First-principles data

formula, system, functional, remark, trap charge state in equilibrium with E_F at E_v of 4H-SiC [e], equilibrium charge state at E_F = E_C in 4H-SiC [e]
vacancy on the Si sublattice near the nitrided SiO2/4H-SiC interface on the polar faces, "3.2 Å into 4H-SiC from interface 1, Si face (0001) of 4H-SiC against nitrided SiO2", HISS, one site in one model; shallow levels aren't counted; the defect moves or rebonds away from this site; its rebonding leaves an atom further out short of a bond; a broken-symmetry spin state, 2, -3